Simulation summary

Mn₂Co₄In₃Ga₃ in I4/mmm
functional: DFT-HSE06
remark: doubtful
mean atomic volume: 16 Å³ per atom